Computed values

RPBE at r²SCAN's lattice run on alpha-quartz silicon dioxide [P3221, #154], complex of a copper interstitial and boron at the silicon position, charge 0, C1 symmetry, local vibrational mode: the 3rd highest of 4, mostly of atoms other than the defect's B, in a phonon gap (remark: its lab check passed, but had no case like this) finished: harmonic wavenumber = 905 cm-1
HSE06-D3(BJ) on r²SCAN+rVV10 geometries run on one He atom on free-standing monolayer 1H-WSe2 with two Se vacancies, one in each face and as close as they can be (remark: r2SCAN+rVV10 missed its lab check on the few such cases measured) finished: adsorption energy (in its physisorption well, negative if bound) = -0.028 eV
r²SCAN on r²SCAN+rVV10 geometries run on non-crystalline HfO2 carrying 6.7 OH per nm² of surface, surface Hf atom (bonded to 5 O, and to O of the adsorbate; 2.4 Å below the adsorbate-free surface's top heavy atom) beside intact adsorbed CF3COOH, coverage 0.84 per nm² (remark: one small patch, and a learned potential made the glass; at best metastable, as a reacted form is lower; a bond of the surface opens) finished: Bader charge of Hf (ground state) = 2.65 e, Bader charge of Hf (with the core hole, counting its charge) = 2.80 e
r²SCAN+rVV10 run on organosilicate glass (SiCOH) with one methyl group to each Si (modelled as Si22C22O33H66), reaction Si-O + HBr → Si-Br + H-O of one molecule with one Si-O bond, at one 1.64 Å bond picked for a low transition state, with the attacked Si bonded to O at 1.61, O at 1.64, O at 1.64 and C at 1.84 Å, and the leaving O to 2 Si at an angle of 127° to the bond (remark: barely checked against measurements; the glass is a bond-switching model; probably about 0.2 eV too low, to judge by coupled cluster on molecules) finished: transition-state energy (relative to the free gas and the empty glass) = 0.89 eV, activation barrier (from the molecule's lowest state beside the bond) = 1.37 eV
HSE06 on r²SCAN geometries run on a-InGaO (In:Ga = 1:1), O atom (bonded to 4 In at 2.10 to 2.25 Å), defect-free, quenched sample 1 (remark: such values missed their lab check; a learned potential made the glass) finished: quadrupole coupling C_Q of ¹⁷O = -2.04 MHz
r²SCAN on r²SCAN+rVV10 geometries run on bare Si(100), with buckled dimers (p(2×2)), N atom (bonded to 2 C and Ta, and to Si of the surface; N-C 1.48 Å, N-Ta 2.47 Å, N-surface Si 1.89 Å) of intact adsorbed Ta(NMe2)5, coverage 0.85 per nm² (remark: partly dissociated, with a bond stretched by over 18%; at best metastable, as a reacted form is lower) finished: Bader charge of N (ground state) = -1.46 e, Bader charge of N (with the core hole, counting its charge) = -1.32 e, adsorbate's gain of Bader electrons with the core hole (which overstates the charge transfer) = 0.22
DFT-r2SCAN run on cubic yttrium(III) oxide, complex of a hydrogen interstitial and nitrogen at the oxygen position, charge 0, atom: O with 4 Y at 2.23 to 2.37 Å, 2.9 Å from the defect finished: Bader charge of O (ground state) = -1.47 e, change in the Bader charge of O (from the perfect crystal) = 0.00 e
ωB97M-V without VV10//ωB97X-D3(BJ) run on gaseous As(OMe)2, name: dimethoxoarsenic (remark: not checked against measurements) finished: mean static electronic polarizability = 9.71 Å³
r²SCAN-D4//ωB97X-D3(BJ) run on gas-phase reaction Si(CH3)3(NHSi(CH3)3) + cyclo[OSiH2OSiH2OSiH2] → Si(CH3)3(NHSiH2OSiH2OSiH2OSi(CH3)3), second reactant: a molecular model of a siloxane ring of three Si; surface modeled: silica (remark: not checked against measurements) finished: reaction enthalpy at 298 K = -56.9 kJ/mol
DFT-r2SCAN run on amorphous InGaZnO4, Zn atom (bonded to 4 O; 3.85 Å from the defect) at interstitial H (charge +1; as a hydroxyl; nearest metals Zn at 2.3 Å, Ga at 2.5 Å, Zn at 2.6 Å, Ga at 2.7 Å and Zn at 3.4 Å) (remark: not checked against measurements; a learned potential made the glass; without the cell's charged background, about 0.2 eV higher per unit of positive charge; with the core hole its sign may differ) finished: initial-state Zn 1s binding-energy shift (relative to its element's mean in the defect-free film) = -0.07 eV, initial-state Zn 1s binding-energy shift (relative to the same atom without the defect) = 0.04 eV
rev-vdW-DF2 run on CHCHCCHC adsorbed on Co(0001) finished: shortest bond from adsorbate C to surface Co = 1.85 Å, longest C-C bond length within the adsorbate = 1.44 Å, longest C-H bond length within the adsorbate = 1.12 Å
r²SCAN+rVV10 run on a single Ru adatom on W(110) with Cu in a quarter of its top layer (remark: the added element's arrangement is assumed) finished: energy change on exchange with a surface atom = -0.501 eV
r²SCAN+rVV10//rev-vdW-DF2 run on reaction Co(iPr-amd)2* → Co(iPr-amd)* + iPr-amd* on Si-terminated CoSi2(111), iPr-amd: N,N'-diisopropylacetamidinate (remark: this method puts whole depositions too far uphill; may be bound too weakly, as this method favours another spin) finished: reaction energy (each species adsorbed separately) = -2.35 eV
DFT-PBEsol run on tellurium-doped tetragonal-phase ZrO2 (P42/nmc), doping level 12.5% of cation sites, stress-free, one quasi-random Zr28Te4O64 cell (remark: the same calculation in r2SCAN+rVV10 missed its lab check; the cell is held, and may deform if free) finished: mean static permittivity (at fixed strain) = 56.1, lowest principal static permittivity (at fixed strain) = 24.0, middle principal static permittivity (at fixed strain) = 62.5, highest principal static permittivity (at fixed strain) = 81.8
PBEsol on r²SCAN geometries run on interstitial La in PSG, P/Si = 0.125, Fermi level at mid-gap (remark: not checked against measurements; the glass is a bond-switching model) finished: most stable charge state = 1 e
LAK on r²SCAN geometries run on bulk InAs (F-43m) in which 3.12% of the indium sites are occupied by magnesium (impurity density 5.6×10²⁰ cm⁻³), periodic array of neutral dopants, at the undoped r2SCAN+rVV10 lattice, no spin-orbit coupling (remark: the same calculation in HSE06 missed its lab check) finished: rise of the absorption edge (undoped host with as many holes in rigid bands) = 0.353 eV, optical effective mass (undoped host with as many holes in rigid bands) = 0.490 m_e, unscreened plasma energy (undoped host with as many holes in rigid bands) = 1.25 eV